## Mo6Pt7 [R-3m], on the lattice of Ta6Pt7
PBEsol results
calculated band-gap energy: 0.0 eV

## MgVCo4Ga2 [P4/mmm], in the unit cell of MgVRh4Ga2
PBEsol+DMFT results
calculated band-gap energy: 0.0 eV

## Ca2BiInS5 [Cmc21]
HSE06 results
calculated band-gap energy: 2.4 eV

## Y2Pt [Pnma]
OFR2 results
calculated band-gap energy: 0.0 eV

## Cu3AsS3Se [Cm], (010) in-plane biaxial strain of -2.25%, no out-of-plane cell relaxation
MS-PBEl results
calculated band-gap energy: 0.0 eV

## 15R-zinc sulphide [R3m], +2.25% [1-100]/[11-20] shear strain
WC results
calculated band-gap energy: 2.4 eV
lab value: unstrained ZnS (sphalerite, F-43m): band gap 3.54 eV (298 K)

## C6H4BCl3N2Se [C2/m], at a pressure of 6 GPa
r²SCAN+D3(BJ) results
calculated band-gap energy: 1.3 eV

## CrFe4Rh [F-43m], (001) in-plane biaxial strain of +0.75%
LDA results
remark: doubtful
calculated band-gap energy: 0.0 eV

## La2Ni4ZnAl3 [P-4m2]
LDA results
calculated band-gap energy: 0.0 eV

## Hg2ZnSb2 [P3m1], (0001) in-plane biaxial strain of +1%
LAK results
calculated band-gap energy: 0.0 eV

## TiAg [P4/mmm]
SCAN results
calculated band-gap energy: 0.0 eV

## ScPd2Li [Fm-3m], in the unit cell of ScPd2Pb
r2SCAN results
calculated band-gap energy: 0.0 eV

## ordered Cu2Al0.5In0.5S3 [Cm], uniaxial [001] strain of +2%
HSE06 results
calculated band-gap energy: 0.0 eV

## MgCoNi3O8 [R-3m], (11-20) in-plane biaxial strain of +1.5%
r2SCAN results
calculated band-gap energy: 0.0 eV

## Sb4MnSe8 [R-3m], in the unit cell of Ti4MnSe8
vdW-DF-cx results
calculated band-gap energy: 0.0 eV

## YAl3N4 [R3m]
HSE06 results
calculated band-gap energy: 3.8 eV

## Pd2HfGe2 [I4/mmm], in the unit cell of Co2HfGe2
MS0 results
calculated band-gap energy: 0.0 eV

## ordered Ba0.5Ca0.5Mn2Bi2 [Pm]
HSE06 results
remark: not the ground state
calculated band-gap energy: 0.0 eV

## ordered Mg0.5Cd0.25Zn0.25S [P3m1], (0001) in-plane biaxial strain of +1.2%
GW (G0W0@r²SCAN) results
calculated band-gap energy: 3.3 eV

## ordered Sr3Sn0.5Si0.5O [P4/mmm]
PBEsol results
calculated band-gap energy: 0.0 eV

## BaYAs [I4/mmm]
GAM results
calculated band-gap energy: 0.0 eV

## Ca4Zn2N2BiSb [I4/mmm]
HSE06 results
calculated band-gap energy: 0.0 eV

## Hg2Be2SeTe3 [P3m1]
PBE0 results
calculated band-gap energy: 1.2 eV

## Ir4Au5Ni [P4/mmm], in the unit cell of Ir4Rh5Ni
BEEF-vdW results
calculated band-gap energy: 0.0 eV